Computed values

DFT-HSE06 predicts that He_i^{0} in HgTl2SnI4 [C2/m, monoclinic] (24-atom cell) has a computed largest gap near E_F of 2.094 eV and a computed highest occupied to lowest unoccupied eigenvalue gap of 2.094 eV.
HSE12 gives the (0001) surface of Au6GeBi2 [P-3m1, trigonal] (12.3 Å film) (remark: doubtful) a density of states within about 0.2 eV of the Fermi energy of 0.233 states/eV per atom.
DFT-PBEsol predicts that Pb_Ag in Pt2AuAg3 [P-3m1, trigonal] (1 in 18) has a density of states within about 0.4 eV of the Fermi energy of 0.411 states/eV per atom.
DFT-HSE06 predicts that the (100) surface of ordered Mg0.2Hg0.4Zn0.4Te [I-4m2, tetragonal] (4.5 Å film) has a computed E_gap of 2.2 eV.
PET-MAD-S 1.6 (machine-learned potential) gives Fr3OI [P63/mmc, hexagonal] (remark: without LO-TO splitting) a highest Γ-point phonon frequency of 332 cm⁻¹.
r2SCAN-L gives Ti_Ga^{0} in MgTiGa2 [P4/mmm, tetragonal] (32-atom cell, from the pure elements) (remark: doubtful: it includes the strain energy of another functional's geometry) an E_form of 0.8 eV.
MACE-MPA-0+D3(BJ) (machine-learned potential) gives CdInSbS [R3m] a lowest zone-center optical phonon frequency (negative if imaginary) of 33.62 cm⁻¹.
DFT-HSE06 gives the (010) surface of Ir2NiCu2Al5 [Amm2, orthorhombic] (6.3 Å film) a density of states within about 0.2 eV of the Fermi energy of 0.253 states/eV per atom.